AsIn [F-43m], Sc_In at the (110) APB, after sliding sideways from the ideal structure, charge 0 | PBEsol on r2SCAN geometries (remark: not checked against measurements) | segregation energy (on the site nearest the fault plane, negative if bound): 0.671 eV | segregation energy (on the lowest site near the fault, negative if bound): -0.035 eV
dried amorphous SiO2, with strained, exposed Si and 1.4 free OH per nm², C atom (in CH3O; bonded to 3 H and O) of reacted Hf(OMe)4 (split into C3H9HfO3 (on O and Si) and CH3O (on Si)), coverage 0.69 per nm² | r2SCAN+rVV10 (remark: one small patch, and a learned potential made the glass; the surface is metastable, as it has a lower form; other products may be lower) | bond length C-H: 1.09 Å | bond length C-O: 1.44 Å | height above the adsorbate-free surface's top heavy atom: -1.1 Å